First-principles data

compound; symmetry; method; formation energy [eV per atom]
Mg2NF; I41/amd, tetragonal; SevenNet-l3i5 (machine-learned potential); -1.8